Computed values

Nb5TiC3 (R3, No. 146) by SevenNet-0 (machine-learned potential) (remark: doubtful: the cell is unstable against strain in DFT) → G_VRH 62.68 GPa, Hill Young's modulus EH 170.1 GPa, stiffness matrix element C11 320.2 GPa, stiffness matrix element C12 138.7 GPa, stiffness matrix element C13 140.3 GPa, stiffness matrix element C33 302.6 GPa
TaAlPb2O6 (Fm-3m, No. 225) by SevenNet-0+D3(BJ) (machine-learned potential) → G_VRH 86.45 GPa, Hill Young's modulus EH 224.5 GPa, stiffness matrix element C11 279.7 GPa, stiffness matrix element C12 138.7 GPa, stiffness matrix element C44 99.04 GPa, isotropic Poisson ratio (VRH) 0.298
ordered Sr2ZnSb0.5As0.5Bi (Cm, No. 8) by DFT-PBEsol → G_VRH 22.11 GPa, Hill Young's modulus EH 54.09 GPa, highest phonon frequency at q = 0 for the cell used in the calculation 213.2 cm-1, isotropic Poisson ratio (VRH) 0.223, polycrystalline P-wave velocity 3.260 km s⁻¹, transverse acoustic velocity vT in polycrystalline form 1.946 km s⁻¹
YIn2GaO6 (P-6m2) by PET-OMat-S (machine-learned potential) → G_VRH 46.29 GPa, Hill Young's modulus EH 125.2 GPa, stiffness matrix element C11 208.7 GPa, stiffness matrix element C12 143.9 GPa, stiffness matrix element C13 91.69 GPa, stiffness matrix element C33 205.9 GPa
Zr3Y (Pmm2, No. 25) by DFT-PBEsol → G_VRH 40.90 GPa, Hill Young's modulus EH 104.7 GPa, direction-averaged ωp 3.070 eV, direction-averaged ρλ 20.66 10⁻¹⁶ Ω m², isotropic Poisson ratio (VRH) 0.280, polycrystalline P-wave velocity 4.628 km s⁻¹
ordered Y3Sn0.5Si0.5C (Fm-3m, No. 225) by MACE-MPA-0 (machine-learned potential) → G_VRH 59.82 GPa, Hill Young's modulus EH 145.5 GPa, stiffness matrix element C11 168.7 GPa, stiffness matrix element C12 43.61 GPa, stiffness matrix element C44 58.06 GPa, isotropic Poisson ratio (VRH) 0.216
Ca2SrP2 (P-3m1, No. 164) by SevenNet-l3i5 (machine-learned potential) → G_VRH 21.52 GPa, Hill Young's modulus EH 54.50 GPa, stiffness matrix element C11 72.34 GPa, stiffness matrix element C12 34.18 GPa, stiffness matrix element C13 25.41 GPa, stiffness matrix element C33 46.95 GPa
IrMnTaTi (F-43m, No. 216) by MACE-MPA-0 (machine-learned potential) → G_VRH 86.13 GPa, Hill Young's modulus EH 227.6 GPa, stiffness matrix element C11 321.8 GPa, stiffness matrix element C12 157.6 GPa, stiffness matrix element C44 88.91 GPa, isotropic Poisson ratio (VRH) 0.321
Pd2InTlF6 (Fm-3m, No. 225) by DFT-PBEsol → G_VRH 17.86 GPa, Hill Young's modulus EH 50.02 GPa, highest phonon frequency at q = 0 for the cell used in the calculation 447.6 cm-1, mixing energy relative to TlPdF3 and InPdF3 in the Pm-3m structure -0.117 meV per atom, isotropic Poisson ratio (VRH) 0.401, polycrystalline P-wave velocity 3.925 km s⁻¹
MgPtPd2 (P4/mmm) by PET-OMAD-S (machine-learned potential) → G_VRH 60.43 GPa, Hill Young's modulus EH 162.2 GPa, stiffness matrix element C11 210.2 GPa, stiffness matrix element C12 148.8 GPa, stiffness matrix element C13 150.4 GPa, stiffness matrix element C33 216.2 GPa
ScZn2SbO6 (R3) by MACE-MPA-0 (machine-learned potential) → G_VRH 72.25 GPa, Hill Young's modulus EH 188.2 GPa, stiffness matrix element C11 276.0 GPa, stiffness matrix element C12 123.4 GPa, stiffness matrix element C13 101.5 GPa, stiffness matrix element C33 233.0 GPa
SnMnLi2Se4 (I-4, No. 82) by SevenNet-l3i5 (machine-learned potential) → G_VRH 12.38 GPa, Hill Young's modulus EH 32.72 GPa, isotropic Poisson ratio (VRH) 0.322, polycrystalline P-wave velocity 3.437 km s⁻¹, transverse acoustic velocity vT in polycrystalline form 1.761 km s⁻¹, ΘD (elastic) 197.8 K